overall reaction MoCl4(g) + (4/3) Si3H8(g) = MoSi2(s) + 2 SiCl2(g) + (16/3) H2(g) by r2SCAN+rVV10//rev-vdW-DF2 (remark: this method missed its lab check, putting depositions too far uphill) => electronic energy of reaction -1.09 eV, reaction Gibbs energy at 200 °C with all gaseous species at partial pressures of 1 bar -3.87 eV, reaction Gibbs energy at 300 °C with all gaseous species at partial pressures of 1 bar -4.38 eV, reaction Gibbs energy at 400 °C with all gaseous species at partial pressures of 1 bar -4.90 eV
amorphous InGaZnO4 of low density (4.75 g/cm³), In atom (bonded to 5 O; 2.72 Å from the defect) at interstitial H (charge +1; as a hydroxyl; nearest metals In at 2.7 Å, In at 2.8 Å, Zn at 2.9 Å, In at 3.2 Å and In at 3.6 Å) by r2SCAN (remark: such values missed their lab check, which had only other elements; a learned potential made the glass; includes a lasting rearrangement of the glass; the sign means little, as η is near 1) => ¹¹⁵In NQCC (C_Q) 212 MHz, electric field gradient asymmetry parameter 0.95
AlRu [Pm-3m], unsupported 1.9-nm-thick nanosheet with (110) faces, made, 9-atomic-layer slab, ordered F adsorption on the top side at a coverage of 7.9 × 10¹⁴ atoms/cm², conduction along [001] at 300 K by PBEsol on rescaled r2SCAN geometries (remark: not checked against measurements; for the clean film: functionals differ widely on its moments) => fraction of the adsorbate-free film's ballistic conductance along the same lattice direction 0.966
B-Ta2O5 [C2/c], Al on Ta's site, with the pure elements as reservoirs by r2SCAN with HSE06 band edges (remark: not checked against measurements) => E_form (E_F at midgap) 2.82 eV, most stable charge state with the Fermi level at midgap -2 e